First-principles data

Q: What does scalar-relativistic LDA give for an isolated pair of neutral Cl and Bi atoms (lowest electronic state found, relative to the separate atoms) (remark: not checked against measurements; lacks spin-orbit coupling, which matters here)?
A: The interaction energy at a separation of 1 Å is 173.4 eV, the interaction energy at a separation of 1.1 Å is 115.5 eV, the interaction energy at a separation of 1.2 Å is 77.36 eV, the interaction energy at a separation of 1.3 Å is 51.35 eV, the interaction energy at a separation of 1.4 Å is 33.36 eV and the interaction energy at a separation of 1.5 Å is 20.89 eV.

Q: What does scalar-relativistic r2SCAN give for a free pair of neutral argon and indium atoms (pair energy minus the sum of the isolated-atom energies, lowest state found) (remark: not checked against measurements)?
A: The interaction energy at a separation of 2 Å is 3.739 eV, the interaction energy at a separation of 2.2 Å is 1.861 eV, the interaction energy at a separation of 2.4 Å is 0.919 eV, the interaction energy at a separation of 2.6 Å is 0.440 eV, the interaction energy at a separation of 2.8 Å is 0.197 eV and the interaction energy at a separation of 3 Å is 0.076 eV.

Task: estimate the scalar-relativistic ωB97M-V result for a free pair of neutral copper and antimony atoms (pair energy minus the sum of the isolated-atom energies, lowest state found) (remark: not checked against measurements).
Answer: interaction energy at a separation of 2.2 Å -1.724 eV

Task: estimate the scalar-relativistic PBE0 result for an isolated pair of neutral C and Al atoms (lowest electronic state found, relative to the separate atoms) (remark: not checked against measurements).
Answer: interaction energy at a separation of 0.7 Å 81.33 eV, interaction energy at a separation of 0.8 Å 52.62 eV, interaction energy at a separation of 0.9 Å 35.06 eV, interaction energy at a separation of 1 Å 23.20 eV, interaction energy at a separation of 1.1 Å 14.79 eV and interaction energy at a separation of 1.2 Å 8.936 eV

Q: What does scalar-relativistic CCSD(T) give for a free pair of neutral germanium and silver atoms (pair energy minus the sum of the isolated-atom energies, lowest state found) (remark: not checked against measurements)?
A: The interaction energy at a separation of 0.8 Å is 429.0 eV, the interaction energy at a separation of 0.9 Å is 270.7 eV, the interaction energy at a separation of 1 Å is 169.9 eV, the interaction energy at a separation of 1.1 Å is 104.8 eV, the interaction energy at a separation of 1.2 Å is 64.76 eV and the interaction energy at a separation of 1.3 Å is 40.22 eV.

Q: What does scalar-relativistic MP2 give for a free pair of neutral titanium and tantalum atoms (pair energy minus the sum of the isolated-atom energies, lowest state found) (remark: not checked against measurements; lacks spin-orbit coupling, which matters here; less sure, as one determinant describes the pair poorly)?
A: The interaction energy at a separation of 2 Å is -3.229 eV.

Q: What does scalar-relativistic MP2 give for a free pair of neutral hydrogen and palladium atoms (pair energy minus the sum of the isolated-atom energies, lowest state found) (remark: not checked against measurements)?
A: The interaction energy at a separation of 0.05 Å is 8671.2 eV, the interaction energy at a separation of 0.07 Å is 5418.0 eV, the interaction energy at a separation of 0.1 Å is 3156.2 eV, the interaction energy at a separation of 0.125 Å is 2180.8 eV, the interaction energy at a separation of 0.15 Å is 1581.3 eV and the interaction energy at a separation of 0.2 Å is 928.1 eV.

Task: estimate the scalar-relativistic LDA result for a free pair of neutral silicon and titanium atoms (pair energy minus the sum of the isolated-atom energies, lowest state found) (remark: not checked against measurements).
Answer: interaction energy at a separation of 1 Å 66.95 eV, interaction energy at a separation of 1.1 Å 40.79 eV, interaction energy at a separation of 1.2 Å 24.67 eV, interaction energy at a separation of 1.3 Å 14.81 eV, interaction energy at a separation of 1.4 Å 8.659 eV and interaction energy at a separation of 1.5 Å 4.277 eV

Task: estimate the scalar-relativistic ωB97M-V result for a free pair of neutral copper and gallium atoms (pair energy minus the sum of the isolated-atom energies, lowest state found) (remark: not checked against measurements).
Answer: interaction energy at a separation of 0.25 Å 9295.0 eV, interaction energy at a separation of 0.3 Å 6071.4 eV, interaction energy at a separation of 0.35 Å 4104.5 eV, interaction energy at a separation of 0.4 Å 2761.3 eV, interaction energy at a separation of 0.45 Å 1918.8 eV and interaction energy at a separation of 0.5 Å 1380.2 eV

Task: estimate the scalar-relativistic MP2 result for a free pair of neutral silicon and technetium atoms (pair energy minus the sum of the isolated-atom energies, lowest state found) (remark: not checked against measurements).
Answer: interaction energy at a separation of 0.5 Å 1141.0 eV, interaction energy at a separation of 0.6 Å 647.9 eV, interaction energy at a separation of 0.7 Å 397.1 eV, interaction energy at a separation of 0.8 Å 251.7 eV, interaction energy at a separation of 0.9 Å 160.0 eV and interaction energy at a separation of 1 Å 100.1 eV

Task: estimate the scalar-relativistic Hartree-Fock result for a free pair of neutral technetium and bismuth atoms (pair energy minus the sum of the isolated-atom energies, lowest state found) (remark: not checked against measurements).
Answer: interaction energy at a separation of 0.4 Å 8074.7 eV, interaction energy at a separation of 0.45 Å 5648.4 eV, interaction energy at a separation of 0.5 Å 4069.5 eV, interaction energy at a separation of 0.6 Å 2270.2 eV, interaction energy at a separation of 0.7 Å 1323.9 eV and interaction energy at a separation of 0.8 Å 788.5 eV

Task: estimate the scalar-relativistic MP2 result for an isolated pair of neutral Nb and Ag atoms (lowest electronic state found, relative to the separate atoms) (remark: not checked against measurements).
Answer: interaction energy at a separation of 1 Å 202.5 eV, interaction energy at a separation of 1.1 Å 127.1 eV, interaction energy at a separation of 1.2 Å 81.05 eV, interaction energy at a separation of 1.3 Å 51.80 eV, interaction energy at a separation of 1.4 Å 33.34 eV and interaction energy at a separation of 1.5 Å 21.25 eV

Task: estimate the scalar-relativistic Hartree-Fock result for an isolated pair of neutral F and Bi atoms (lowest electronic state found, relative to the separate atoms) (remark: not checked against measurements; lacks spin-orbit coupling, which matters here).
Answer: interaction energy at a separation of 0.9 Å 152.6 eV, interaction energy at a separation of 1 Å 97.06 eV, interaction energy at a separation of 1.1 Å 59.74 eV, interaction energy at a separation of 1.2 Å 35.70 eV, interaction energy at a separation of 1.3 Å 20.52 eV and interaction energy at a separation of 1.4 Å 11.08 eV

Task: estimate the scalar-relativistic r2SCAN result for an isolated pair of neutral Ar and Pb atoms (lowest electronic state found, relative to the separate atoms) (remark: not checked against measurements).
Answer: interaction energy at a separation of 0.7 Å 712.7 eV, interaction energy at a separation of 0.8 Å 435.4 eV and interaction energy at a separation of 0.9 Å 276.7 eV

Task: estimate the scalar-relativistic Hartree-Fock result for a free pair of neutral molybdenum and technetium atoms (pair energy minus the sum of the isolated-atom energies, lowest state found) (remark: not checked against measurements).
Answer: interaction energy at a separation of 0.3 Å 10734.6 eV, interaction energy at a separation of 0.35 Å 7328.6 eV, interaction energy at a separation of 0.4 Å 5176.2 eV, interaction energy at a separation of 0.45 Å 3630.7 eV, interaction energy at a separation of 0.5 Å 2622.5 eV and interaction energy at a separation of 0.6 Å 1484.0 eV

Q: What does scalar-relativistic LDA give for a free pair of neutral scandium and rubidium atoms (pair energy minus the sum of the isolated-atom energies, lowest state found) (remark: not checked against measurements)?
A: The interaction energy at a separation of 0.6 Å is 784.6 eV, the interaction energy at a separation of 0.7 Å is 489.3 eV, the interaction energy at a separation of 0.8 Å is 313.6 eV, the interaction energy at a separation of 0.9 Å is 202.8 eV, the interaction energy at a separation of 1 Å is 133.1 eV and the interaction energy at a separation of 1.1 Å is 89.86 eV.

Q: What does scalar-relativistic MP2 give for a free pair of neutral sodium and technetium atoms (pair energy minus the sum of the isolated-atom energies, lowest state found) (remark: not checked against measurements)?
A: The interaction energy at a separation of 0.25 Å is 5473.0 eV, the interaction energy at a separation of 0.3 Å is 3561.9 eV, the interaction energy at a separation of 0.35 Å is 2441.5 eV, the interaction energy at a separation of 0.4 Å is 1748.8 eV, the interaction energy at a separation of 0.45 Å is 1285.1 eV and the interaction energy at a separation of 0.5 Å is 944.4 eV.

Task: estimate the scalar-relativistic Hartree-Fock result for a free pair of neutral rubidium and gold atoms (pair energy minus the sum of the isolated-atom energies, lowest state found) (remark: not checked against measurements).
Answer: interaction energy at a separation of 0.8 Å 651.9 eV, interaction energy at a separation of 0.9 Å 400.7 eV, interaction energy at a separation of 1 Å 249.8 eV, interaction energy at a separation of 1.1 Å 158.8 eV, interaction energy at a separation of 1.2 Å 103.0 eV and interaction energy at a separation of 1.3 Å 67.82 eV

Q: What does scalar-relativistic CCSD(T) give for a free pair of neutral antimony and lead atoms (pair energy minus the sum of the isolated-atom energies, lowest state found) (remark: not checked against measurements)?
A: The interaction energy at a separation of 0.9 Å is 581.4 eV, the interaction energy at a separation of 1 Å is 369.1 eV and the interaction energy at a separation of 1.1 Å is 235.4 eV.

Task: estimate the scalar-relativistic r2SCAN result for an isolated Si⁰–Si⁰ atom pair (pair energy minus the sum of the isolated-atom energies, lowest state found) (remark: not checked against measurements).
Answer: interaction energy at a separation of 0.125 Å 10027.4 eV, interaction energy at a separation of 0.15 Å 7376.4 eV, interaction energy at a separation of 0.2 Å 4319.2 eV, interaction energy at a separation of 0.25 Å 2714.4 eV, interaction energy at a separation of 0.3 Å 1813.9 eV and interaction energy at a separation of 0.35 Å 1282.9 eV

Q: What does scalar-relativistic MP2 give for a free pair of neutral chromium and hafnium atoms (pair energy minus the sum of the isolated-atom energies, lowest state found) (remark: not checked against measurements)?
A: The interaction energy at a separation of 0.8 Å is 350.1 eV and the interaction energy at a separation of 0.9 Å is 197.5 eV.

Task: estimate the scalar-relativistic MP2 result for a free pair of neutral nickel and krypton atoms (pair energy minus the sum of the isolated-atom energies, lowest state found) (remark: not checked against measurements; less sure, as one determinant describes the pair poorly).
Answer: interaction energy at a separation of 2 Å 0.971 eV, interaction energy at a separation of 2.6 Å 0.030 eV and interaction energy at a separation of 2.8 Å -0.009 eV

Task: estimate the scalar-relativistic Hartree-Fock result for a free pair of neutral tin and tellurium atoms (pair energy minus the sum of the isolated-atom energies, lowest state found) (remark: not checked against measurements).
Answer: interaction energy at a separation of 2.4 Å -1.720 eV

Task: estimate the scalar-relativistic Hartree-Fock result for a free pair of neutral mercury and bismuth atoms (pair energy minus the sum of the isolated-atom energies, lowest state found) (remark: not checked against measurements).
Answer: interaction energy at a separation of 1 Å 436.3 eV and interaction energy at a separation of 1.1 Å 282.3 eV